Calculated properties

MoSi2 growth on Si-terminated h-MoSi2(10-11) by thermal ALD with sequential MoBr4 and SiH4 pulses, doses: 10 Pa for 2 s then 100 Pa for 10 s, with 5 s purges / a mean-field microkinetic model on RPBE//rev-vdW-DF2 (worse than guessing on published processes) (remark: this model missed its lab check; growth from the precursor alone may be false; some by-products' volatility is assumed; saturation is unsure, as dense layers rebuild the surface; a dose's limit may be the assumed depth at some temperatures) / low-temperature edge of the ALD window for temperatures scanned from 50 to 400 °C: 375 °C / top of the ALD temperature window over a 50 to 400 °C sweep: 400 °C